YInN2 (P4/mmm) was studied in r2SCAN, where its V/N equals 14 A^3/atom.